First-principles data

When a neutral Ge vacancy (site 5 of 9) in ordered Sn0.1Ge0.9 (space group Cm) (30-atom cell, Sn-rich) is calculated with DFT (PBEsol), the defect formation enthalpy ΔH_f is 2.3 eV.
When a 2D sheet of 3R-WS2 (3 layers) is calculated with DFT (PBEsol) (remark: doubtful), the CBM depth below vacuum is 4.1 eV.
When the (11-20) surface of Pb5S3SeTe (space group R3m) (8.6 Å film) is calculated with DFT (PBEsol), the CBM depth below vacuum is 3.6 eV.
When AuI (space group P42/ncm) is calculated with rVV10, the electron band mass is 0.49 m0.
We ran DFT (PBE) on HfNi3 (space group P63/mmc) and found that its cell length a is 5.274 Å and its unit-cell parameter c is 4.294 Å.
We ran DFT-LDA on a neutral Si vacancy (site 3 of 5) in SnSi5C6 (space group P3m1) (48-atom cell, from the pure elements) (remark: doubtful: it includes the strain energy of another functional's geometry) and found that its defect formation enthalpy ΔH_f is 7.3 eV.
When a (10-11)-oriented t-Te surface (16.0 Å film) is calculated with PET-OMat-S (machine-learned potential), the surface energy γ is 0.2 J/m².
When a (100)-oriented ordered PbS0.5Se0.5 surface (space group P4/nmm) (4.3 Å film) is calculated with DFT (PBEsol), the CBM depth below vacuum is 3.2 eV.
We ran MACE-MPA-0 (machine-learned potential) on a substitutional S impurity at the Sb site (next to 3 Ga and 1 In) in CuPt-ordered In0.5Ga0.5Sb (space group R3m) (1 in 14) and found that its energy of substitution is -0.1 eV.
When ordered Hf0.5Zr0.5N (space group P-6m2) is calculated with DFT (PBE), the stiffness matrix element C33 is 528.3 GPa and the stiffness matrix element C44 is 113.5 GPa.
We ran DFT (PBEsol) on a neutral In vacancy (site 1 of 2) in defect chalcopyrite ZnIn2Te4 (35-atom cell) and found that its average outward movement of the atoms coordinating the defect site is -0.485 Å and its greatest distance moved by any host atom is 0.508 Å.
We ran DFT (PBE) on neutral N in an interstitial position in HfTa3C4 (space group R-3m) (under +3% of biaxial strain in the (111) plane, 32-atom cell) and found that its greatest distance moved by any host atom is 0.458 Å.
When Ir2PdNi3Si3 (space group Amm2) is calculated with PET-OMat-S (machine-learned potential), the E_f is -0.6 eV/atom.
We ran rVV10 on neutral H in an interstitial position in trigonal Se (space group P3121) (under +3% of biaxial strain in the (0001) plane, 27-atom cell, from the pure elements) and found that its defect formation enthalpy ΔH_f is 0.9 eV.
When a neutral As vacancy in La2Co2AlAs (space group P4mm) (24-atom cell, from the pure elements) is calculated with MACE-MPA-0 (machine-learned potential), the defect formation enthalpy ΔH_f is 3.5 eV.
We ran DFT (PBE) on a (010)-oriented FeB-type YPt surface (9.0 Å film) and found that its calculated energy band gap is 0.0 eV.